W in place of one Pt atom 4.0 Å below the Si-terminated PtSi(011) surface, axes b < a < c | rev-vdW-DF2 (remark: this method missed its lab check on pure metals) | substitution energy (W taken from solid W, Pt returned to solid Pt): 1.48 eV
single Ga dopant replacing a host atom 1.8 Å under the Ir(100) surface | BEEF-vdW on rescaled rev-vdW-DF2 geometries (remark: the same calculation in rev-vdW-DF2 missed its lab check on pure metals; the real surface reconstructs, unlike this one) | substitution energy (Ga taken from gaseous GaH3 minus 3/2 H2, Ir returned to solid Ir): -1.71 eV | segregation energy (from the like site 3.8 Å deep, negative if this site is favored): -0.10 eV
single Ru dopant replacing a host atom 3.7 Å under the Cu(110) surface | rev-vdW-DF2 (remark: this method missed its lab check on pure metals) | substitution energy (Ru taken from solid Ru, Cu returned to solid Cu): 0.93 eV
substitutional O on the Rh site 0.8 Å below the Si-terminated (011) surface of MnP-type RhSi, c > a > b cell setting, O does not stay on the site when relaxed | RPBE on rescaled rev-vdW-DF2 geometries (remark: the same calculation in rev-vdW-DF2 missed its lab check on pure metals) | substitution energy (O taken from gaseous H2O minus H2, Rh returned to solid Rh): 2.01 eV | segregation energy (from the like site 3.3 Å deep, negative if this site is favored): -0.93 eV
P_Ti in Ti5Si3(0001) (Si/Ti-terminated, site depth 0.2 Å), P moves off-site on relaxation | r²SCAN+rVV10 on rescaled rev-vdW-DF2 geometries (remark: the same calculation in rev-vdW-DF2 missed its lab check on pure metals; the slab may have a lower magnetic state) | substitution energy (P taken from gaseous PH3 minus 3/2 H2, Ti returned to solid Ti): -0.43 eV | segregation energy (from the like site 5.1 Å deep, negative if this site is favored): -1.60 eV
Sn substituting for one Rh atom in the outermost plane of stepped Rh(211) | BEEF-vdW on rescaled rev-vdW-DF2 geometries (remark: the same calculation in rev-vdW-DF2 missed its lab check on pure metals) | substitution energy (Sn taken from solid α-Sn, Rh returned to solid Rh): -2.30 eV | segregation energy (from the like site 4.5 Å deep, negative if this site is favored): -1.81 eV
F in place of one Mo atom 2.3 Å below the stepped Mo(321) surface, F relaxes off the site | rev-vdW-DF2 (remark: this method missed its lab check on pure metals) | substitution energy (F taken from gaseous HF minus ½ H2, Mo returned to solid Mo): 3.40 eV | segregation energy (from the like site 4.0 Å deep, negative if this site is favored): -0.27 eV
Hf_Si in CoSi(100) (Co/Si-terminated, site depth 3.0 Å) | r²SCAN+rVV10 on rescaled rev-vdW-DF2 geometries (remark: the same calculation in rev-vdW-DF2 missed its lab check on pure metals; the slab may have a lower magnetic state; the clean slab may be magnetic) | substitution energy (Hf taken from solid Hf, Si returned to solid Si): 1.09 eV